Computed values

Crystal & Space group & Case & Theory & Remark & Result \\
\hline
GaP & F4̄3m & interstitial hydrogen at the 30° Shockley partial with an gallium core, Burgers vector 1/6⟨112⟩, line along ⟨110⟩, glide plane (111), core structure: glide set, with its core atoms paired along the line, one defect per 15.4 Å of line & DFT (r2SCAN) & not checked against measurements & Fermi level above the bulk VBM at which the defect in the bulk changes between charge states +1 and -1 1.03 eV \\
InP & F4̄3m & In-site Ni at the In core of the 90° Lomer dislocation, Burgers vector 1/2⟨110⟩, line along ⟨110⟩, glide plane (001), core structure: 5/7 ring, one defect per 16.7 Å of line & DFT (r2SCAN) & not checked against measurements; the crystal between the cell's cores is strongly sheared & Fermi level above the bulk VBM at which the defect in the bulk changes between charge states 0 and -1 0.40 eV \\
SiC & P6₃mc & Si-site Sc at an a-type TED, 4H stacking, [0001] line with b = 1/3⟨11-20⟩, glide on (11̄00), lowest-energy reconstruction found for the core, single defect per 10.1 Å length of dislocation & DFT (r2SCAN) & not checked against measurements & 0/-1 charge-state transition energy at the dislocation core, referenced to the bulk valence band edge 0.74 eV; Fermi level above the bulk VBM at which the defect in the bulk changes between charge states 0 and -1 0.20 eV \\
GaAs & F4̄3m & oxygen on the arsenic sublattice at the As core of an undissociated 60° perfect dislocation, Burgers vector 1/2⟨110⟩, line along ⟨110⟩, glide plane (111), core structure: glide set, with a 5/7 ring and a single period, one defect per 16.0 Å of line & HSE06 on r²SCAN geometries & not checked against measurements; includes the potential of a charged line, which depends on the cell & +1/-1 charge-state transition energy at the dislocation core, referenced to the bulk valence band edge 0.87 eV \\